Simulation summary

Task: estimate the r²SCAN+DMFT at 600 K with a fixed double counting, paramagnetic result for Ru4Cu3O12 [Im-3, no. 204] (double counting: fixed, kelvin: 600).
Answer: paramagnet's gap by DMFT 0.0 eV, paramagnet's largest lasting local moment along one axis by DMFT 0.69 μB and largest instantaneous local moment along one axis by DMFT 1.72 μB